Calculated properties

perovskite-phase CaTiO3 with 2 scandium substituted for titanium and 1 oxygen vacancy for every 8 formula units, most favorable arrangement found, cell and ions relaxed, space group P1, pseudo-cubic axes with a ≤ b ≤ c, monodomain fixed-strain response at 0 K / LDA (remark: the same calculation in r2SCAN+rVV10 missed its lab check; the cell is polar, so this may be a frozen ferroelectric's response; r2SCAN+rVV10 overestimates undoped CaTiO3's permittivity) / differential permittivity along b averaged over fields from −1 to +1 MV/cm 53.8 / induced polarisation along the b axis at 1 MV/cm, in the stiffer sense 4.65 μC/cm2 / volumetric capacitive energy density at 1 MV cm⁻¹ along b, for the field sign giving the smaller induced polarization 2.34 J/cm³ / P_ind along b at 1 MV/cm (softer field polarity) 4.69 μC/cm2 / energy stored per unit volume in a 1 MV/cm field along the softer of the ±b directions 2.36 J/cm³
rutile TiO2 with 2 Al for Ti and 2 interstitial H in 8 formula units, lowest arrangement found, stress-free, space group P1, the ideal rutile cell's axes a ≤ b, single domain at 0 K and fixed strain / LDA (remark: the same calculation in r2SCAN+rVV10 missed its lab check; undoped rutile TiO2 comes out much too soft) / c-axis large-signal dielectric constant κ for a ±1 MV/cm field swing 74.4 / induced polarization P_ind at E = 1 MV/cm (along c, stiffer polarity) 6.40 μC/cm2 / stored energy density at 1 MV/cm along c (stiffer field polarity) 3.13 J/cm³ / P(1 MV/cm) − P(0) along c in the softer sense 6.59 μC/cm2 / stored energy density at 1 MV/cm along c (softer field polarity) 3.26 J/cm³
TiO2 crystallized in the anatase phase, (100) film at -1% biaxial strain, space group Imma, the ideal anatase cell's axes, single domain at 0 K and fixed strain / r²SCAN+rVV10 with PBEsol's Born charges and ε∞ (remark: this method missed its lab check) / out-of-plane dielectric constant between fields of ±1 MV/cm 63.8 / P_ind normal to the film (E = 1 MV/cm) 5.56 μC/cm2 / out-of-plane Wst at 1 MV/cm 2.75 J/cm³
perovskite SrTiO3 with 1 Sc substituting for Ti and 1 H interstitial per 4 formula units, most favorable arrangement found, cell and ions relaxed, space group P1, pseudo-cubic axes with a ≤ b ≤ c, monodomain fixed-strain response at 0 K / LDA (remark: the same calculation in r2SCAN+rVV10 missed its lab check; the cell is polar, so this may be a frozen ferroelectric's response; omits the quantum motion that keeps real SrTiO3 non-polar) / differential permittivity along b averaged over fields from −1 to +1 MV/cm 90.2 / induced polarisation along the b axis at 1 MV/cm, in the stiffer sense 7.75 μC/cm2 / volumetric capacitive energy density at 1 MV cm⁻¹ along b, for the field sign giving the smaller induced polarization 3.39 J/cm³ / P_ind along b at 1 MV/cm (softer field polarity) 8.05 μC/cm2 / energy stored per unit volume in a 1 MV/cm field along the softer of the ±b directions 3.52 J/cm³
Pb-substituted Ruddlesden-Popper Sr3Ti2O7 (4 Pb on Sr sites per 2 f.u.), lowest arrangement found, stress-free, space group P-1, the ideal Ruddlesden-Popper cell's axes a ≤ b, single domain at 0 K and fixed strain / PBEsol (remark: the same calculation in r2SCAN+rVV10 missed its lab check; functionals give different space groups) / c-axis large-signal dielectric constant κ for a ±1 MV/cm field swing 97.2 / induced polarization ΔPc (E ∥ c, 1 MV/cm) 8.52 μC/cm2 / ESD at 1 MV/cm along c 4.19 J/cm³
rutile TiO2 with 1 Ti replaced by La and 1 by Ta in a supercell of 16 formula units, most stable of the configurations considered, sp. gr. P1, a ≤ b (ideal rutile axes), single domain at 0 K, cell fixed at its stress-free shape and volume / r²SCAN+rVV10 with PBEsol's Born charges and ε∞ (remark: this method missed its lab check; the rutile cell is partly reconstructed; the rutile cell can't hold a distortion that may lower it; the cell is polar, so this may be a frozen ferroelectric's response; undoped rutile TiO2 comes out much too soft) / c-axis large-signal dielectric constant κ for a ±1 MV/cm field swing 183 / induced polarization P_ind at E = 1 MV/cm (along c, stiffer polarity) 14.82 μC/cm2 / stored energy density at 1 MV/cm along c (stiffer field polarity) 7.14 J/cm³ / P(1 MV/cm) − P(0) along c in the softer sense 17.47 μC/cm2 / stored energy density at 1 MV/cm along c (softer field polarity) 8.89 J/cm³
perovskite SrHfO3 with 1 Sc for Hf and 1 interstitial H in 8 formula units, lowest arrangement found, stress-free, space group P1, pseudocubic axes a ≤ b ≤ c, single domain at 0 K and fixed strain / LDA (remark: not checked against measurements) / c-axis large-signal dielectric constant κ for a ±1 MV/cm field swing 28.9 / induced polarization ΔPc (E ∥ c, 1 MV/cm) 2.47 μC/cm2 / ESD at 1 MV/cm along c 1.23 J/cm³
TiO2 in its rutile form, (111) film strained to take up 25% of its lattice mismatch with SnO2, single-domain C2/c phase, ideal rutile frame with a ≤ b, at 0 K and constant strain / LDA (remark: the same calculation in r2SCAN+rVV10 missed its lab check; its symmetry isn't settled; undoped rutile TiO2 comes out much too soft) / out-of-plane dielectric constant between fields of ±1 MV/cm 261 / P_ind normal to the film (E = 1 MV/cm) 23.00 μC/cm2 / out-of-plane Wst at 1 MV/cm 9.30 J/cm³